First-principles data

Formula & System & Theory & Remark & Charge state with the lowest formation energy at every Fermi level in the Al$_{0.25}$Ga$_{0.75}$N gap [e] \\
\hline
N dangling bond backed by two Ga and one Al, with the N replaced by S, near the SiO$_2$/polar Al$_{0.25}$Ga$_{0.75}$N interfaces & 1.1 Å deep in Al$_{0.25}$Ga$_{0.75}$N, interface 2, N-face (000$\bar{1}$) Al$_{0.25}$Ga$_{0.75}$N/SiO$_2$ & DFT (r2SCAN) & one site in one model; shallow levels aren't counted & 0.00 \\